First-principles data

Task: estimate the optB88-vdW//rev-vdW-DF2 result for a TaSi2(11-21) slab (space group P6422) (outer planes as cut: TaSi2/Si/TaSi/Si at depths of 0.0/0.3/0.4/1.8 Å) (remark: not checked against measurements).
Answer: work function 4.5 eV
As measured, TaSi2 (P6222) has a work function of 4.71 eV (298 K).

Task: estimate the DFT-PBEsol result for the band of the N-H stretch of weakly hydrogen-bonded NH bonded to two Si (2 modes per cell) at the reacting site before the step N-H* + MoCl5 → N-MoCl4* + HCl on β-Si3N4(0001) with 6.0 NH2/nm² and 6.0 NH/nm² (1.5 nm² cell) (remark: such values missed their lab check in r2SCAN+rVV10).
Answer: harmonic vibrational frequency (intensity-weighted average) 3162 cm-1